{"compound": "monoclinic HfO2", "space_group": "P21/c", "system": "As on O's site, charge -1, on the O site with 3 Hf at 2.04 to 2.14 Å", "method": "DFT (r2SCAN)", "q_Bader(Hf) averaged over 2 atoms 2.4 Å from the defect center [e]": 2.44, "Bader partial charge q on one hafnium atom lying 2.6 Å from the defect center [e]": 2.50, "Bader partial charge q on one oxygen atom lying 2.7 Å from the defect center [e]": -1.30, "O Bader charge averaged over 2 atoms of the type with the lower signed value among 2 types 2.8 Å from the defect center [e]": -1.36, "Bader charge on a single O atom at 2.8 Å from the defect centre, the higher of 2 distinct values there [e]": -1.30, "Bader partial charge q on one hafnium atom lying 2.8 Å from the defect center [e]": 2.59}